First-principles data

Task: estimate the PBEsol result for HfZrV4 (space group #216).
Answer: density of states within about 0.4 eV of the Fermi level 1.856 states/eV per atom

Q: What does GW (G0W0@HSE06) give for the neutral Zn self-interstitial (Zn_i) in Be3ZnS2Se2 (space group #35) (32-atom cell)?
A: The theoretical widest gap near the Fermi level is 2.364 eV and the theoretical gap between filled and empty levels is 2.364 eV.

Task: estimate the r²SCAN result for MgAgInSe2S (space group #8).
Answer: density 4.620 g/cm³, mean distance to the nearest neighbour 2.522 Å, lattice constant a 13.89 Å, lattice constant b 4.158 Å, lattice constant c 5.998 Å and β of the conventional cell 115.0 °

Q: What does r²SCAN give for TaMoRuCo5 (space group #38)?
A: The volume is 11.9 Å³ per atom.

Q: What does PBEsol give for a thin film exposing the (110) face of Au2AgZn (about 10 Å thick, with In for the outermost Ag) (remark: doubtful)?
A: The density of states within about 0.2 eV of the Fermi level is 0.323 states/eV per atom.

Q: What does HSE06 give for Nb6MoCr (space group #139)?
A: The density of states within about 0.2 eV of the Fermi level is 0.866 states/eV per atom.

Task: estimate the r²SCAN result for a neutral Nb vacancy defect (v_Nb) (next to 4 C) in AlNbCN (space group #156) (36-atom cell).
Answer: mean outward shift of the defect site's first shell of neighbours 0.023 Å and largest shift of a host atom 0.347 Å

Q: What does r2SCAN+SOC give for a Ge-on-Si substitution (Ge_Si) in Nb5Cu4Si4 (space group #87) (1 in 12) (remark: doubtful: it includes the strain energy of another functional's geometry)?
A: The substitution energy is 0.53 eV.

Task: estimate the r²SCAN result for Sb substituting for Sn in AgCu4Sn (space group F-43m) (1 in 4).
Answer: lattice constant a 6.988 Å, mean distance from the doped site to its 16 nearest neighbours 2.943 Å and change in volume per atom 0.434 %

Task: estimate the SCAN+rVV10 result for Ba4Au3(10-11) surface (space group #166) (9.4 Å film).
Answer: density of states within about 0.2 eV of the Fermi level 0.938 states/eV per atom

Q: What does HSE03 give for a Zr-on-Hf substitution (Zr_Hf) in HfTi4NbN6 (space group #99) (1 in 4)?
A: The density of states within about 0.4 eV of the Fermi level is 0.341 states/eV per atom.

Q: What does r²SCAN give for Pt6Cu2Zn (space group #69)?
A: The volume is 14.2 Å³ per atom.

Task: estimate the PBEsol result for a (010) film of Sc3Sb2Te (about 12 Å thick ({110} on the underlying cubic axes), with Bi for the outermost Sb).
Answer: density of states within about 0.2 eV of the Fermi level 0.686 states/eV per atom

Q: What does OFR2 give for a neutral Mg-on-Sc antisite in MgSc2Al9 (space group P4/mmm) (48-atom cell, from the pure elements) (remark: doubtful: it includes the strain energy of another functional's geometry)?
A: The defect formation energy is 1.98 eV.

Q: What does PBEsol give for a Sb-on-Ru substitution (Sb_Ru) in NbRu2Al (space group #225) (1 in 16)?
A: The substitution energy is 3.93 eV.

Task: estimate the LDA result for Sc3Zr2Co2(0 0 1) surface (space group #12) (22.3 Å film).
Answer: work function 2.84 eV